Calculated properties

ZrTaZn6 (P4/mmm) was studied in DFT-r2SCAN, where its magnetic moment equals 0.00 μB per atom.
The (10-12) face of SrLa4Si3O13 (No. 147) was studied in DFT-r2SCAN, where its surface formation energy equals 1.06 J/m².
orthorhombic NaTaO3 (No. 62) was studied in DFT-HSE06, where its magnetic moment equals 0.00 μB per atom.
YPd4In6 (No. 187) (nonmagnetic calculation) was studied in DFT-r2SCAN, where its mean atomic volume equals 20.5 Å³/atom.
Within r2SCAN+rVV10, Cu4ZrS4 (No. 121) is found to have a formation energy of -0.69 eV atom⁻¹.
Within DFT-r2SCAN, Ruddlesden-Popper Ba2PbO4 is found to have an elongation of the Wulff shape of 1, a flatness of the equilibrium crystal habit of 1.1, a Wulff area fraction of the main facet family of 34 %, a weighted surface energy of the Wulff shape of 0.74 J/m², a nanoparticle formation energy (size 5 nm) of -2.106 eV atom⁻¹ and a sphericity (Wulff construction) of 0.90.
Within DFT-r2SCAN, ErCu4Be (No. 160) (remark: 4f moments left out) is found to have a magnetic moment of 0.00 μB per atom.
MoFe14Co (Cmmm) was studied in DFT-r2SCAN, where its average energy of a set of vacancies equals 1.54 eV.